Calculated properties

| compound | system | functional | remark | result |
|---|---|---|---|---|
| near-interface V_O–H defect in the o-HfO₂(100)/a-SiO₂ stack | 0.3 Å deep in the o-phase HfO₂, relative to interface 1 | HSE06 | one site in one model; a metastable level; the passivant doesn't stay bonded at the defect; includes a wider rearrangement of the stack; its depth differs with its charge; this method missed its lab check | transition level above valence band of orthorhombic HfO2 (0/-1) 3.49 eV |
| O vacancy near the o-HfO₂(100)/a-Al₂O₃ interface | 3.9 Å deep in the a-Al₂O₃ layer measured from interface 2, bonded to 3 Al | HISS | one site in one model; a metastable level in HSE06; a nearby site is lower; a lower state of another sort isn't counted; includes a wider rearrangement of the stack; not converged with the cell's size; a lower structure may be missing; the same calculation in HSE06 missed its lab check | transition level above valence band of orthorhombic HfO2 (+2/+1) 5.41 eV |